Simulation summary

We ran r2SCAN and PBEsol+U on Mg2RuO4 in P4122, #91 and found that its ε∞ is 5.16, its vibrational part of the static dielectric constant is 20.9, its refractive index is 2.27, its double refraction is 0.080, its sub-bandgap reflectance is 0.151 and its electronic polarizability is 10.5 Å³ per formula unit. We ran DFT (r2SCAN) on LaBiO2Se in P21/m, #11 (at T = 600 K) and found that its phononic part of the thermal conductivity is 1.6 W m⁻¹ K⁻¹, its kL (no isotope scattering) is 1.6 W m⁻¹ K⁻¹, its κ_lat (grain size 100 nm) is 1.4 W m⁻¹ K⁻¹, its lattice thermal diffusivity (D_lat) is 0.83 mm²/s, its ρc_v is 1.90 MJ/(m³ K) and its heat-capacity-weighted phonon–phonon linewidth in per cent of frequency is 7.4. When MgAlF5·2H2O in Imma, #74 is calculated with DFT (r2SCAN), the average on-site harmonic force constant for magnesium is 193 N/m, the average on-site harmonic force constant for aluminum is 391 N/m, the average on-site harmonic force constant for oxygen is 605 N/m, the average on-site harmonic force constant for hydrogen is 284 N/m and the average on-site harmonic force constant for fluorine is 152 N/m. When electrons in PbSb2O6-type SrSb2O6 in P-31m is calculated with HSE06+SOC, the thermopower S with 1e+18 carriers/cm³ at 600 K is -472 μV K⁻¹, the thermopower S with 1e+19 carriers/cm³ at 600 K is -278 μV K⁻¹ and the thermopower S with 1e+20 carriers/cm³ at 600 K is -109 μV K⁻¹.